Crystal; Case; Functional; Remark; Energy change on moving the defect from bulk RuAl to the boundary (negative if energetically favourable) [eV]
diffusion of the Al self-interstitial along the coincidence interface of RuAl(110) with O-terminated α-quartz SiO2(0001); 10:6 surface unit cells, twist angle 0°, in-plane strain in SiO2 of 1.1% and -1%; PBEsol; "the same calculation in r2SCAN missed its lab check; an idealized interface; not relaxed in its magnetic state; the defect's lowest form includes an antisite, and might come apart; the interface was relaxed in a higher electronic state"; -5.71